With GGA-PBE, we obtain for Fe2MnNiB2 (Fmm2) a calculated energy gap of 0.00 eV.
Calculations on CdMn<sub>2</sub>O<sub>4</sub> (I4<sub>1</sub>/a, tetragonal) (in the unit cell of MgMn<sub>2</sub>O<sub>4</sub>) with r²SCAN yield a maximum local spin moment of 3.696 Bohr magnetons.
With PET-OMat-S (machine-learned potential), we obtain for FeCu<sub>3</sub>Co<sub>4</sub>Mn<sub>4</sub>Ni<sub>4</sub> (I4mm, tetragonal) (under 10 GPa) an average volume per atom of 11.0 A^3/atom.
Calculations on Li<sub>4</sub>TaFe<sub>3</sub>O<sub>8</sub> (P2, monoclinic) with r²SCAN yield a maximum local spin moment of 4.050 Bohr magnetons.